Computed values

HfPb2GeO8 [Cmm2, No. 35]; DFT-PBEsol; calculated lowest direct bandgap 0.247 eV